DFT results

crystal	symmetry	case	functional	result
HfNb₃Pd₃Ti₃Zr₂	Cmm2, #35	-	DFT (PBEsol)	DOS within ~0.4 eV of EF 0.942 states/eV per atom; Voigt–Reuss–Hill shear modulus 52.55 GPa; aggregate Young's modulus Y (VRH) 141.3 GPa; largest normal-mode wavenumber at the simulation cell's Brillouin-zone center 255.4 cm-1; ΔH_mix relative to HfTiNbPd (P4mm) and ZrTiNbPd (P4mm) 0.175 meV/atom; ν_VRH 0.344
NbSnZn₆	P4/mmm, #123	using the NbPd₆Sn cell parameters	DFT (r2SCAN)	DOS within ~0.2 eV of EF 0.344 states/eV per atom
Ba₂S₄Si	P2₁/m, #11	-	HSE12+SOC	calculated Eg 4.5 eV
Ca₄Po₃Te	Pm3̄m, #221	(001)-plane biaxial strain: +3.6%	DFT (r2SCAN)	atomic volume 36 Å³ per atom